{"formula": "Hf4BeN2", "sg": "Cmcm", "case": "(012) surface", "xc": "r²SCAN", "vacuum work function [eV]": 4.1}